With r²SCAN, we obtain for hexagonal ordered Zr0.5Ti0.5Rh3 (space group P63/mmc) a states at the Fermi level of 0.98 per eV per atom.

Calculations on rhombohedral La6Ru2RhAu (space group R3) with r²SCAN yield a states at Fermi level with spin-orbit coupling of 0.54 per eV per atom.